We ran MS1 on Sc6Bi2SbTe3 [C2/m, No. 12] and found that its calculated energy gap is 0.00 eV.
When ZrSnS2Se2 [P-3m1, No. 164] is calculated with mTASK, the calculated energy gap is 1.56 eV.